{"formula": "hydroxylated α-cristobalite SiO2(101) (single silanols, 4.9 OH/nm²)", "case": "band of the O-H stretch of weakly hydrogen-bonded OH bonded to Si (the higher in wavenumber of 2 such; 2 modes per cell) at the reacting site after the step O-H* + HfCp2Me2 → O-Hf(C5H5)2Me* + CH4, 1.6 nm² surface cell", "xc": "DFT-PBEsol", "remark": "the product may have lower forms", "mean length of the stretching bonds [Å]": 0.980}